According to DFT-r2SCAN, Al1 B2 O6 Sc1 in R-3, No. 148 has a shear modulus of elasticity of 112 GPa and an E-modulus of 284 GPa. At the ensemble Monte Carlo (on r2SCAN's valleys corrected by HSE06) level, chalcopyrite CuAlSe2 in I-42d shows a peak drift velocity v$_{p}$ of electrons of 1.88 10⁷ cm/s, a field required for 90% of maximum electron velocity of 20 kV/cm, a Monte Carlo electron mobility along the field of 1400 cm²/Vs, an electric field at peak electron drift velocity of 27 kV/cm, a mean electron energy ⟨E⟩ (F = 20 kV/cm) of 0.111 eV and a mean electron velocity over the first 50 nm of travel (E = 20 kV/cm) of 1.23 10⁷ cm/s. At the r2SCAN+rVV10 level, Gd1 Sb1 Te3 in Pnma, No. 62 shows a K$_{0}$ of 37 GPa. At the DFT-r2SCAN level, Ge3 Si1 Ti2 in Amm2, No. 38 (spin-orbit: if heavy) shows a logarithmic average phonon frequency ω$_{log}$ in r2SCAN, including any spin-orbit correction of 24.9 meV and an electron–phonon coupling constant times mean square phonon energy of 156 meV².